Simulation summary

Calculations on an orthorhombic Mo1 Pt1(100) slab (Pmma) (4.5-Å-thick slab) with PBEsol yield a density of states within about 0.2 eV of the Fermi energy of 1.284 states/eV per atom.
Calculations on an orthorhombic ordered Hf₀.₅Ti₀.₅Si(010) slab (Pmc2₁) (10.2-Å-thick slab) with PBEsol yield a density of states within about 0.2 eV of the Fermi energy of 0.688 states/eV per atom.
With PBEsol, we obtain for a rhombohedral Al1 Au1 Ga1(112̄0) slab (R3̄m) (4.3-Å-thick slab) (remark: doubtful) a density of states within about 0.2 eV of the Fermi energy of 0.467 states/eV per atom.
Calculations on an orthorhombic Ta1 Ti1(010) slab (Cmmm) (6.9-Å-thick slab) with PBEsol yield a density of states within about 0.2 eV of the Fermi energy of 1.691 states/eV per atom.